Computed values

Calculations on the reaction O-H* + Ge2H6 → O-GeH2(GeH3)* + H2 on dried a-SiO2 with strained, exposed Si sites and 1.4 free OH/nm² (1.45 nm² cell, gas at 10 Pa) with transition-state theory on ωB97M-V//r2SCAN+rVV10 (remark: r2SCAN+rVV10 missed its lab check on sticking probabilities; one patch of a glass that a learned potential made; the slab has a lower form; with estimated vibrations) yield a log10 of the net rate per site in s⁻¹ at 150 °C, for this reaction in the absence of competing ones of -19.6, a log10 of the net rate per site in s⁻¹ at 250 °C, for this reaction in the absence of competing ones of -16.0, a log10 of the net rate per site in s⁻¹ at 350 °C, for this reaction in the absence of competing ones of -13.5 and a log10 of the net rate per site in s⁻¹ at 450 °C, for this reaction in the absence of competing ones of -11.7.